PdCr3S6 (R-3) / r²SCAN / mean Bader charge on palladium atoms 0.58 e / mean Bader charge on chromium atoms 1.39 e / mean Bader charge on sulfur atoms -0.79 e